Simulation summary

N12 run on FeTaAs [Pnma, orthorhombic], substitutional vanadium on the Ta site, substitution level 1/8 finished: density of states within about 0.4 eV of the Fermi energy = 0.644 states/eV per atom
rev-vdW-DF2 run on Ti3Sn [Pm-3m] finished: density of states within about 0.4 eV of the Fermi energy = 1.516 states/eV per atom
PET-OMat-S (machine-learned potential) run on MnFe2Ni [I4/mmm] finished: G_Hill = 84.02 GPa, Hill-averaged Young's modulus = 214.3 GPa, C11 = 222.2 GPa, C12 = 138.9 GPa, C13 = 124.8 GPa, C33 = 212.3 GPa
DFT (PBEsol) run on TiSSe, two-dimensional structure finished: lattice constant a = 3.411 Å, average distance from each atom to its closest neighbor = 2.440 Å, thickness d from the bottommost to the topmost atom = 2.967 Å, average nearest-neighbor distance around Ti (CN = 6) = 2.468 Å
BLYP run on β-Sr2SiO4 [P21/c], Rh substituting for Sr (17-fold site), 1 in 8 (remark: doubtful: it includes the strain energy of another functional's geometry) finished: energy of substitution = 8.10 eV
rev-vdW-DF2 run on AuAg5Zn6 [P-1], neutral Ag vacancy (site 1 of 3), 24-atom cell (remark: doubtful: the k-mesh, or the interpolation on it, may be too coarse) finished: density of states within about 0.4 eV of the Fermi energy = 0.263 states/eV per atom
HSE03 run on InLaMgSr(110) surface [F-43m, cubic], 14.0 Å slab finished: WF = 3.20 eV
PET-OMAD-S (machine-learned potential) run on AlGa2AsSe3(010) surface [Cm, monoclinic], 3.9 Å slab finished: surface energy γ = 0.41 J/m²
r2SCAN meta-GGA run on Sn3AuBa2 [Fmmm, orthorhombic], substitutional Pd on the Au site (Pd_{Au}), substitution level 1/4 finished: energy of substitution = -0.05 eV
DFT (PBEsol) run on MgLa2VO6 [R-3], neutral V-on-La antisite, 30-atom cell finished: density of states within about 0.4 eV of the Fermi energy = 0.376 states/eV per atom, spin polarization around the Fermi energy = 91.61 %, total spin moment ms of the cell = 5 Bohr magnetons, maximum local spin moment = 1.610 Bohr magnetons
PET-OMat-S (machine-learned potential) run on AgRh5Co6Al4 [Cm] finished: θD^el = 397.4 K
r²SCAN+rVV10 run on Pt2VMoSe8 [P2, monoclinic], two-dimensional structure, 2-layer slab finished: maximum local spin moment = 0.630 Bohr magnetons